DFT results

wurtzite cadmium monoxide, Cmc2₁ starting structure by DFT-LDA → calculated band gap 0.0 eV; vs measured: CdO (Fm-3m): optical gap 2.5 eV (direct)
YScCu₂Ga₂ (space group P3̄m1), under an applied pressure of 9 GPa by HSEsol → volume 16 Å³ per atom
Ti3Ru4Al (space group Pmmm) by DFT (r2SCAN) → calculated band gap 0.0 eV
α-PtO2 (space group P-3m1) by RPA@r²SCAN → formation energy -0.5 eV per atom; vs measured: PtO2 (phase not stated): formation enthalpy -134 kJ/mol (298 K)
AlGa₃N₃Sb (space group Cm) by DFT (r2SCAN) → density of states within about 0.2 eV of the Fermi level 0.165 states/eV per atom
A15 V3Si (space group Pm-3n) by DFT (PBEsol) → lattice constant a 4.649 Å, density 5.978 g/cm³, mean distance to the nearest neighbour 2.393 Å; vs measured: a = 4.727 Å (A15), density 5.706 g/cm³ (X-ray)
Si2CGe (space group Pmm2), -1.5% uniaxial strain along [010] by DFT (PBEsol) (remark: doubtful: the k-mesh, or the interpolation on it, may be too coarse) → density of states within about 0.2 eV of the Fermi level 0.150 states/eV per atom, mean Fermi velocity 4.636 10⁵ m/s, Drude plasma energy (mean over directions) 2.610 eV, resistivity times mean free path, ρλ (mean over directions) 39.01 10⁻¹⁶ Ω m², energy relative to the unstrained cell 1.631 meV/atom, uniaxial stress, positive in tension -1.958 GPa
Y3Ag4InO8 (space group R-3m) by MACE-MPA-0 (machine-learned potential) → shear modulus (Hill average) 30.06 GPa, Young's modulus (Hill average) 81.75 GPa, Poisson's ratio (Hill average) 0.360
Cr₂NiPtN (space group P4/mmm) by DFT (r2SCAN) (remark: doubtful) → highest zone-centre vibration of the computed cell 641.7 cm⁻¹, largest spin moment on one atom 2.560 μB
Nb₅Ir (space group Cmmm) by optB88-vdW → volume 17 Å³ per atom
Pt₃CdO₆ (space group Cmmm), constrained to the Pt₃ZnO₆ lattice by r²SCAN+rVV10 → calculated smallest direct gap 0.570 eV
WVS₃Se (space group P3m1), ε_biax = +1% in the (0001) plane by r²SCAN-L → density of states within about 0.2 eV of the Fermi level 0.272 states/eV per atom, spin polarisation near the Fermi level -72.10 %, largest spin moment on one atom 0.918 μB
In₂SSe₂ (space group I4₁md) by r²SCAN+D4 → mean electronic relative permittivity 4.819, long-wavelength refractive index (mean over directions) 2.195
Sn₅SSe₂Te₂ (space group R3̄m) by DFT (PBEsol) → volume 27 Å³ per atom
Ca₂PtAuP₂ (space group P6̄m2), ε_biax = +4.5% in the (001) plane by optPBE-vdW → density of states within about 0.2 eV of the Fermi level 0.289 states/eV per atom, energy relative to the unstrained cell 26.76 meV/atom, mean in-plane stress, positive in tension 4.604 GPa
SrCuBi (space group P6₃/mmc) by DFT (r2SCAN) → formation energy -0.6 eV per atom
BaSr2S3 (space group Immm) by hybrid DFT (HSE06) → transverse speed of sound in a polycrystal 2.818 km/s, elastic Debye temperature 301.6 K
Cd₂GeSe₄ (space group I4̄2m), ε_biax = +0.8% in the (001) plane by DFT-LDA → volume 26 Å³ per atom
In₂TeS₄ (space group C2/m), ε_biax = -2.25% in the (001) plane by r²SCAN+D3(BJ) → volume 25 Å³ per atom
Zn₅In₂S₈ (space group I4̄m2) by DFT (PBEsol) → hole mass (harmonic mean over directions) 0.463 m_e, shear modulus (Hill average) 27.51 GPa, Young's modulus (Hill average) 71.30 GPa, elastic constant C11 102.8 GPa, elastic constant C12 24.35 GPa
HfTaWMo (space group Pmmm) by PET-MAD-S 1.6 (machine-learned potential) → formation energy 0.0 eV per atom
Zn₄SeS₂Te (space group I4̄) by DFT (r2SCAN) → volume 22 Å³ per atom
SrIrGe₂ (space group R3̄m), ε_biax = +0.75% in the (0001) plane by hybrid DFT (HSE06) (remark: without LO-TO splitting) → highest zone-center phonon 196 cm⁻¹
strontium hafnium selenide (space group P1̄), constrained to the BaHfSe₃ lattice by DFT (r2SCAN) (remark: without LO-TO splitting) → highest zone-center phonon 220 cm⁻¹
La₂Pt₂Al (space group Immm) by DFT (PBEsol) → density of states within about 0.2 eV of the Fermi level 0.726 states/eV per atom, shear modulus (Hill average) 31.50 GPa, Young's modulus (Hill average) 85.91 GPa, Poisson's ratio (Hill average) 0.363, longitudinal speed of sound in a polycrystal 3.769 km/s, transverse speed of sound in a polycrystal 1.745 km/s
In2Ga3AsP4 (space group Imm2) by DFT (r2SCAN) → formation energy -0.4 eV per atom
1T-platinum disulphide, under an applied pressure of 4.5 GPa by SCAN+rVV10 → calculated smallest direct gap 1.029 eV
CrB-type molybdenum monoboride, ε_biax = +0.8% in the (001) plane by hybrid DFT (HSE06) → lowest optical phonon at the zone centre (negative if imaginary) 191.8 cm⁻¹
La₂PtMgN (space group P4/mmm) by DFT (PBEsol) → density of states within about 0.2 eV of the Fermi level 0.515 states/eV per atom, shear modulus (Hill average) 47.06 GPa, Young's modulus (Hill average) 120.7 GPa, elastic constant C11 163.3 GPa, elastic constant C12 61.10 GPa, elastic constant C13 53.99 GPa
MoW3S12 (space group P4) by DFT-LDA → hole mass (harmonic mean over directions) 1.095 m_e
Sr₂CaPbTe₄ (space group P2/m), +1.5% strain along the [001] axis, no transverse cell relaxation by DFT-LDA → calculated smallest direct gap 2.014 eV
CdAlNO (space group Pmc2₁) by DFT (r2SCAN) → volume 13 Å³ per atom